First-principles data

When an unsupported 6-cation-layer slab model of the brookite TiO2 (001) surface (indexed with a = 9.2 Å, b = 5.4 Å, c = 5.1 Å, no adsorbates) is calculated with r²SCAN+rVV10 (remark: not checked against measurements), the surface stress along the cell's 5.44 Å edge (positive if tensile) is -0.95 N/m, the surface stress perpendicular to the cell's 5.44 Å edge (positive if tensile) is -1.45 N/m and the magnitude of the shear surface stress along the cell's 5.44 Å edge is 0.02 N/m.